First-principles data

compound & space group & case & theory & computed band gap [eV] & experimental value \\
\hline
orthorhombic Cd2Ag3 & Immm & -4.5% axial strain in the [001] direction & HSE06 & 0.0 & - \\
SrAg2SnGe & Imm2 & - & r²SCAN+SOC & 0.0 & - \\
tetragonal PdNi4Zn5 & P4/mmm & - & HISS & 0.0 & - \\
orthorhombic LaLuO3 & Pnma & +2% axial strain in the [100] direction & PBEsol+D3(BJ) & 4.1 & unstrained LaLuO3 (perovskite, Pnma): optical gap 5.6 eV \\